Simulation summary

| Crystal | Space group | Theory | Result |
|---|---|---|---|
| fcc gold | - | HSEsol | density of states within about 0.2 eV of the Fermi level 0.233 states/eV per atom; mean Fermi velocity 16.46 10⁵ m/s |
| Mn2 Pd1 Ti3 | P4/mmm | r²SCAN | density 7.181 g/cm³; mean distance to the nearest neighbour 2.568 Å; lattice constant a 3.016 Å; lattice constant c 9.150 Å; mean distance from the Ti site to its first shell of neighbours 2.765 Å |